Computed values

Within r2SCAN, the (010) surface of SrPtAl2 [Cmcm] (ending in Sr over 2 Al) is found to have an average surface stress (f_xx + f_yy)/2 (positive in tension) of 0.2 N/m. The (110) surface of La2Ti2O7 [Cmc21] (ending in O over Ti and O) was studied in r2SCAN, where its average surface stress (f_xx + f_yy)/2 (positive in tension) equals 1.4 N/m. Within r2SCAN, beta-platinum(IV) oxide(110) surface (O-terminated, with O and 2 Pt beneath) is found to have an average surface stress (f_xx + f_yy)/2 (positive in tension) of 1.7 N/m. Within r2SCAN, Ba2InIrO6(110) surface [Fm-3m] (terminated by 2 O, with Ba2InIrO2 beneath) is found to have an average surface stress (f_xx + f_yy)/2 (positive in tension) of -0.3 N/m.